Calculated properties

| crystal | system | theory | remark | result |
|---|---|---|---|---|
| a Si vacancy with added H near the interface of SiO2 on 4H-SiC(11-20) | 2.3 Å into the 4H-SiC from interface 1 | r2SCAN | one site in one model; the passivant doesn't stay bonded at the defect; the defect moves or rebonds away from this site; its rebonding leaves an atom further out short of a bond; its depth differs with its charge; this method missed its lab check | O-H bond length (charge state +1) 0.974 Å; harmonic O-H stretch wavenumber (charge state +1) 3540 cm-1; anharmonic O-H stretch wavenumber (charge state +1) 3290 cm-1; harmonic O-D stretch wavenumber (charge state +1) 2577 cm-1; anharmonic O-D stretch wavenumber (charge state +1) 2445 cm-1 |
| oxygen vacancy with 2 incorporated hydrogen atoms near the interface of amorphous HfO2 on amorphous Al2O3 | in the amorphous Al2O3, 0.1 Å away from interface 1 | r2SCAN | one site in one model; the passivant doesn't stay bonded at the defect; the defect moves or rebonds away from this site; its depth differs with its charge; this method missed its lab check | O-H bond length (charge state +4) 0.991 Å; harmonic O-H stretch wavenumber (charge state +4) 3215 cm-1; anharmonic O-H stretch wavenumber (charge state +4) 2891 cm-1; harmonic O-D stretch wavenumber (charge state +4) 2340 cm-1; anharmonic O-D stretch wavenumber (charge state +4) 2171 cm-1 |